Compound & Space group & Case & Functional & Remark & Result \\
\hline
HfMnO4 & P2/c & - & HISS & not the ground state & computed energy gap 3.39 eV \\
AlB2-type YSi2 & - & Sc-for-Y substitution, 1 in 8 & MS-B86bl & doubtful: it includes the strain energy of another functional's geometry & substitutional energy 0.63 eV \\
BiIn2Sb3Te9 & Cm & nanosheet, 1 layer & vdW-DF-C09 & - & valence band maximum below the vacuum level 5.02 eV \\
RbBaRhF6 & F-43m & Ca-for-Rb substitution, 1 in 4 & LDA & doubtful: the moment doesn't fit the electron count, so bands are partly filled on this k-mesh & net magnetic moment of the simulation cell (spin only) 0.689 μ_B; largest single-site spin moment (m_max) 0.124 μ_B \\
A-site-ordered perovskite YMn3Al4O12 & - & Zn-for-Mn substitution, 1 in 6 & HSE06 & not the ground state; doubtful: the cells may be in different spin or electronic states, so their differences needn't come from the stated change & computed largest energy gap near the Fermi level 2.993 eV; computed HOMO-LUMO energy gap ΔEHL 1.140 eV; net magnetic moment of the simulation cell (spin only) 21 μ_B \\
Ge2Si3C3 & Pm & neutral Si on the Ge site (site 2 of 2), 32-atom cell & GFN1-xTB (tight binding) & doubtful: it relaxed to a cell whose proportions differ from the given one's by over 8% & DOS within ~0.4 eV of EF 0.065 states/eV per atom \\
Ti3FeAl3Si2 & P31m & Ga-for-Si substitution, 1 in 6 & HSE12s & - & DOS within ~0.4 eV of EF 0.399 states/eV per atom \\
MgCd2O3 & Cmc21 & (100) surface, 10.5 Å film & HSE06 & - & average nearest-neighbor distance ⟨dNN⟩ 2.024 Å; film thickness measured between the outermost atomic centers 8.503 Å; minimum nearest-neighbour distance 1.947 Å \\
Co3Ni & Pm-3m & (111) surface plane, 6.0 Å film & r2SCAN & - & specific surface energy 2.31 J/m² \\
BaTeSe & Imm2 & neutral Se-on-Te antisite (4-fold site), 36-atom cell & HSE06 & - & DOS within ~0.4 eV of EF 0.148 states/eV per atom \\
Ba2ZrTiO6 & Fm-3m & V substituting for Ti, 1 in 4 & r2SCAN+D3(BJ)-ATM & - & net magnetic moment of the simulation cell (spin only) 1 μ_B; largest single-site spin moment (m_max) 0.845 μ_B \\
LaRhSb2 & C2/m & - & HSE06 & - & DOS within ~0.4 eV of EF 0.579 states/eV per atom \\